Crystal, Symmetry, Theory, Result
SrSiAs2, C2/c, r²SCAN+rVV10, effective electron mass in the a direction 0.31 m_e; me*[010] 0.34 m_e; conduction-band effective mass normal to the (001) plane 0.99 m_e
Ge₃Se₂I₂, C2/m, r²SCAN+rVV10, me*[010] 0.15 m_e; effective mass of electrons at an angle of 4° to the crystallographic a axis 0.18 m_e; effective electron mass at 4° to the ab-plane normal 8.4 m_e